r2SCAN ΔSCF on r2SCAN+rVV10 geometries predicts that a C atom (bonded to 3 H and O; one of 4 alike) of intact adsorbed Hf(OMe)4 on hydroxyl-covered monoclinic ZrO2(-111) with a bridging OH density of 4.5 × 10¹⁴ cm⁻² (coverage 0.75 per nm²) (remark: its lab check passed, but had no case like this; a bond of the surface opens) has a C 1s BE (vs. E_vac of the adsorbate-free surface, one-point calibration to experiment) of 291.28 eV.
optB88-vdW//rev-vdW-DF2 gives the reaction 15 NiSi2(s) + Ni(EtCp)2(g) → 16 NiSi(s) + 14 SiC(s) + 9 H2(g) (remark: this method missed its lab check, putting depositions too far uphill) a reaction energy without zero-point or thermal corrections of -11.06 eV, a reaction free energy ΔG(T = 200 °C, pi = 1 bar for each gas) of -16.27 eV, a reaction free energy ΔG(T = 300 °C, pi = 1 bar for each gas) of -16.93 eV and a reaction free energy ΔG(T = 400 °C, pi = 1 bar for each gas) of -17.62 eV.